formula & space group & theory & spin-orbit-induced spin splitting in the valence band [meV] & valence-band spin-splitting coefficient α [eV Å] & magnitude of the conduction-band spin splitting [meV] & spin-splitting parameter α of the conduction band [eV Å] \\
\hline
BiHgO$_2$Cl & P2$_1$/m & r²SCAN+SOC & 0.00 & 0.00 & 0.00 & 0.00 \\